Calculated properties

| Formula | Symmetry | Case | Theory | Remark | Result |
|---|---|---|---|---|---|
| intermetallic Y2AgAl3 | Cm | - | r²SCAN | - | average volume per atom 21.4 Å³ per atom |
| potassium cadmium antimonide (KCdSb) | P4/nmm | - | r2SCAN+rVV10 | - | ΔHf -0.51 eV/atom |
| chalcopyrite BeSnP2(100) surface | - | - | r2SCAN+rVV10 | - | ionization potential 5.51 eV |
| gold indium selenide (AuInSe2) | R-3m | - | r²SCAN | - | ΔHf -0.42 eV/atom |
| SnSiO3 | R-3 | - | strained cells' stresses (r2SCAN+rVV10) | - | longitudinal elastic stiffness given to AMSET 115 GPa |
| magnesium molybdenum oxide (Mg3MoO6) | R-3 | - | r²SCAN | - | high-frequency dielectric constant 4.31 |
| barium lutetium oxide (BaLu2O4) | Pnma | - | r2SCAN0 | without LO-TO splitting | top zone-centre optical mode 600 cm-1 |
| ZrSnSe4 | P-3m1 | - | r²SCAN | - | computed minimum direct band gap 1.33 eV |
| GeO | P212121 | - | perturbation theory (r2SCAN) | - | ε∞ (AMSET input) 6.4 |
| tantalum rhodium germanide (TaRhGe) | Pnma | - | r2SCAN+rVV10 | - | bulk modulus 243 GPa |
| CaCrTeO6 | Cc | temperature: 300, mass of: Ca, mass: 139.0 | Boltzmann equation in the hybrid HSE06, with Ca's mass set to 139 | - | phonon ⟨Γ/ω⟩ at 300 K (HSE06, BTE, modified mass for one element) 1.77 %; relative coherence contribution to the lattice thermal conductivity at 300 K (BTE, HSE06, mass of one element modified) 7.16 %; proportion of heat-carrying phonon scattering due to 4-phonon interactions at 300 K (Peierls-Boltzmann equation, HSE06 hybrid functional, one element assigned a different mass) 4.4 %; Λ50% of κL accumulation (300 K, BTE, HSE06, one element's mass changed) 26.1 nm |
| LaIrAs | I41md | - | r²SCAN | - | r2SCAN plasma frequency 3.06 eV; line resistivity at 8 nm linewidth and 300 K (square cross-section, r2SCAN) 120.1 μΩ cm; r2SCAN electron-phonon resistivity at 77 K in the Ziman approximation 23.43 μΩ cm; Drude transport lifetime τtr at T = 300 K 4.71 fs; r2SCAN relative temperature coefficient of the electron-phonon resistivity, d(ln ρ)/dT, at 300 K 0.344 % per K; resistivity ratio of the least conductive to the most conductive direction at the r2SCAN level 1.12 |
| Y2AuAl | Fm-3m | - | r²SCAN | - | elastic shear modulus 31 GPa; Young modulus 81 GPa |
| Sr2Mg(BO3)2 | C2/m | - | the Bethe-Salpeter equation for an X-ray absorption spectrum (on r2SCAN's bands) | - | BSE absorption cross-section at the first O K-edge peak 1.51 Mb |
| intermetallic Hf2Sn | P63/mmc | - | r²SCAN | - | median-to-maximum ratio of the plasma frequencies along the three principal axes 0.62; integrated solar absorptance A_sol of an optically flat surface 42 %; visible light transmittance of a film 10 nm thick 24 %; plasmonic quality factor −ε1/ε2 at 633 nm 0.00; power reflection coefficient at 633 nm 54 %; variation of reflectance R with polarisation at 633 nm 7 points |
| Ba2Bi2O5 | P21/c | - | DD-r2SCANH with spin-orbit coupling | - | DD-r²SCANH direct–fundamental gap difference Eg,dir − Eg 0.12 eV |